First-principles data

When ordered Rb₀.₅Na₀.₅ZnAs (P-3m1, No. 164) is calculated with HSE06, the E_f is -0.5 eV/atom.
We ran LDA on TaRh₂Al₃ (P4mm, No. 99) (remark: doubtful: it includes the strain energy of another functional's geometry) and found that its E_f is -0.7 eV/atom.
We ran r2SCAN+D3(BJ) on K₂CdGeSe₄ (I-42m, No. 121) and found that its E_f is -1.0 eV/atom.
When Cu₃NbS₂Te₂ (Cmm2, No. 35) is calculated with MS-PBEl (remark: doubtful: it includes the strain energy of another functional's geometry), the E_f is -0.4 eV/atom.
We ran RPA@r2SCAN on HfAu₂ (I4/mmm, No. 139) and found that its E_f is -0.5 eV/atom.
When LaRh₂Cu₄ (I4/mmm, No. 139) is calculated with PBEsol, the E_f is -0.2 eV/atom.
When Y₂InS (R-3m, No. 166) is calculated with PBEsol, the E_f is -1.3 eV/atom.
When YNiSb (P6₃/mmc, No. 194) is calculated with TPSS, the E_f is -0.8 eV/atom.
We ran WC on Ti₅Ni₃ (P4/mmm, No. 123) (remark: doubtful: it includes the strain energy of another functional's geometry) and found that its E_f is -0.3 eV/atom.
We ran r2SCAN on ordered Mg₀.₅Cd₀.₅Te (Pmn2₁, No. 31) and found that its E_f is -0.8 eV/atom.
When ZrCoNiZn (F-43m, No. 216) is calculated with MS-B86bl, the E_f is -0.3 eV/atom.
When Ta6Cu3Ag (Amm2) is calculated with PBEsol, the E_f is 0.1 eV/atom.
When Ba₂ZrS₂Se₂ (I4/mmm, No. 139) is calculated with PBEsol, the E_f is -1.9 eV/atom.
We ran LDA on GaPSSe₃ (P1, No. 1) and found that its E_f is -0.3 eV/atom.
We ran RPA@r2SCAN on HfV₃P₂ (I4mm, No. 107) and found that its E_f is -0.9 eV/atom.
When RbAu₃Te₂ (P-3m1, No. 164) is calculated with WC (remark: doubtful: it relaxed to a cell whose proportions differ from the given one's by over 8%), the E_f is -0.2 eV/atom.
When Ag₂Au₂SnPbO₄ (C2, No. 5) is calculated with BEEF-vdW, the E_f is -0.6 eV/atom.
We ran HSE06 on Pd7Co (Fm-3m) and found that its E_f is -0.2 eV/atom.
When PbSi₃CGe₃ (R3m, No. 160) is calculated with MS-PBEl (remark: doubtful: it includes the strain energy of another functional's geometry), the E_f is 0.3 eV/atom.
When ordered In₀.₂Al₀.₈As₀.₆P₀.₄ (Imm2, No. 44) is calculated with r2SCAN, the E_f is -0.6 eV/atom.
When Au2Sn (I4/mcm) is calculated with LDA, the E_f is -0.1 eV/atom.
When ordered Hf₀.₇₅Zr₀.₂₅Se₂ (P2/m, No. 10) is calculated with HSE06, the E_f is -1.4 eV/atom.
We ran MACE-MPA-0 (machine-learned potential) on CuZnHgBS4 (I-4) and found that its E_f is -0.4 eV/atom.
We ran PET-MAD-S 1.6 (machine-learned potential) on ScMo₅ (Cmmm, No. 65) and found that its E_f is 0.0 eV/atom.
When IrPdHf₂ (Fm-3m, No. 225) is calculated with r2SCAN+rVV10, the E_f is -0.9 eV/atom.
When Ba₃Ti₂SnO₉ (P-3m1, No. 164) is calculated with HSE06 (remark: doubtful: it includes the strain energy of another functional's geometry), the E_f is -3.0 eV/atom.
We ran HSE06 on Fr₂Ga₂P₂O (C2/m, No. 12) and found that its E_f is -0.8 eV/atom.
We ran optB88-vdW on PtRuNi₂Si₂ (P4mm, No. 99) (remark: doubtful: it includes the strain energy of another functional's geometry) and found that its E_f is -0.5 eV/atom.
We ran PET-OMAD-S (machine-learned potential) on ordered Mg₀.₂Cd₀.₈S (R3m, No. 160) and found that its E_f is -0.8 eV/atom.
When LiZnAs (P4/nmm) is calculated with HSE06, the E_f is -0.6 eV/atom.
We ran r2SCAN+SOC on La₄Mg₃Ga (R-3m, No. 166) and found that its E_f is -0.3 eV/atom.
We ran r2SCAN+rVV10 on BaInGa₃ (I-4m2, No. 119) and found that its E_f is -0.5 eV/atom.